* α-cristobalite SiO2(101) with 4.9 F per nm², etch step (*O)SiF3 + HF(g) + H2O(g) → *OH + H2O(g) + SiF4(g) (HF breaking the last Si-O back bond, with H2O as the proton's relay; once the site has reacted with 2 HF), 1.63 nm² cell: r2SCAN+rVV10 length of the new O-H bond in the product 0.96 Å